Computed values

Hf5NbC6 [C2/m, monoclinic] by r2SCAN → shear modulus 205 GPa, Young's modulus 487 GPa
TiO(SO4) (titanium oxide sulfate) [C2/c, monoclinic] by r²SCAN+rVV10 → shear modulus 50 GPa, Young's modulus 124 GPa
chalcopyrite MgSnAs2 [I-42d, tetragonal] by HSE06 → calculated band gap 1.25 eV
HfTi2N3 [Immm], (103) surface by r2SCAN (remark: on (103), next to Hf and N) → barrier to splitting adsorbed H2 in r2SCAN 0.63 eV, barrier to splitting gaseous H2 in r2SCAN 0.5 eV, energy of H2's fragments side by side in r2SCAN 0.22 eV, transition-state energy for splitting H2 in r2SCAN 0.50 eV
MgZrBi [P4/nmm, tetragonal] by r2SCAN → shear modulus 20 GPa, Young's modulus 55 GPa
BaLaBi2S6 [P21/c, monoclinic] by HSE06 → calculated band gap 1.33 eV
Ga24Ge5O46(CO2) [P2/m, monoclinic] by r²SCANh → calculated band gap with spin-orbit coupling 3.21 eV, density 5.57 g/cm³, energy above competing phases 69 meV/atom
Ir3AsSe7 [R3, rhombohedral], (11-20) surface plane by RPBE → adsorption energy of H by RPBE -0.478 eV, adsorption energy of CO by RPBE -1.80 eV, adsorption energy of H less that of CO by RPBE 1.32 eV
Cu6AuGe [P-6m2, hexagonal] by r²SCAN+rVV10 → density 10.76 g/cm³, energy above competing phases 6 meV/atom, cohesive energy 4.10 eV/atom, states at Fermi level 0.30 per eV per atom
Sc8C3N [R-3m, rhombohedral], F in an interstitial position by r2SCAN → binding energy of one added F atom 5.91 eV, volume that one added F atom takes up -2.6 Å³, change of the cell's net moment with one F atom added 0.00 μB
Dy6WO12 [R-3, rhombohedral] by r2SCAN → volume 13.5 Å³ per atom
ordered Zr0.5Ti0.5Zn [P4/mmm, tetragonal] by r2SCAN → net moment 0.00 μB per atom
Cu8Zn2Si [C2/m, monoclinic] by r2SCAN → density 8.50 g/cm³, energy above competing phases 14 meV/atom, cohesive energy 3.59 eV/atom, states at Fermi level 0.26 per eV per atom
Y8Si11N [Imm2, orthorhombic], nonmagnetic calculation by r2SCAN → calculated band gap 0.00 eV
VPd15B8 [Cm] by r2SCAN → calculated band gap 0.00 eV
Ba8La4O11N [Pmm2, orthorhombic] by r2SCAN → energy of formation -2.73 eV per atom
cristobalite-type BPO4 [I-4] by r2SCAN → depth of the self-trapped hole's level 2.54 eV, hole self-trapping energy 1.014 eV
ErCo2Si2 [I4/mmm, tetragonal], (103) surface plane, nonmagnetic calculation by r2SCAN → work function 4.22 eV
Ba2InGaO5 [Imma, orthorhombic], (011) surface plane by r2SCAN → surface energy 1.14 J/m²
Ba3Tm2O6 [I4/mmm, tetragonal] by r2SCAN → volume 18.1 Å³ per atom
NdVO3 [P21/m, monoclinic], (112) surface plane by r²SCAN+U (remark: with the H2O split) → adsorption energy of H2O on a metal or metalloid ion -1.80 eV, adsorption energy of H2O on a metal or metalloid ion less that of NH3 -0.53 eV
Pb16Tm7ScSb8O48 [C2, monoclinic] by r²SCANh → density 9.35 g/cm³, energy above competing phases 25 meV/atom
CuInSiTe4 [I-4, tetragonal] by r²SCAN+rVV10 → net moment 0.00 μB per atom
ThIr2O6 [P-31m, trigonal], (10-11) surface plane by r2SCAN → surface energy 1.26 J/m²
CrGe2 [P6222, hexagonal], nonmagnetic calculation by r2SCAN → density 8.02 g/cm³, cohesive energy 3.50 eV/atom
Ga3SiCN3 [Pm] by r²SCANh → calculated least direct gap 3.80 eV, calculated band gap with spin-orbit coupling 3.80 eV, density 5.52 g/cm³, energy above competing phases 47 meV/atom
Cs12RhIr3F28 [Immm] by r2SCAN → volume 20.5 Å³ per atom
Ca2MgZn [Cmcm] by r2SCAN → density 2.53 g/cm³, energy above competing phases 11 meV/atom, cohesive energy 2.01 eV/atom, states at Fermi level 0.71 per eV per atom
AlGeO3 [P-31m, trigonal], compare: mixture by PBEsol against the same mixture relaxed again → energy in PBEsol above the mixture of its competing phases 12 meV per atom
CaBe8Cd7Ge16P32 [I-4, tetragonal] by r²SCANh → volume 20.0 Å³ per atom
ordered AgTe0.5Se1.5 [Cc, monoclinic], (111) surface plane by r²SCAN+rVV10 → surface energy 0.48 J/m²
SrCu6Si2 [P4/mmm] by r2SCAN → net moment 0.00 μB per atom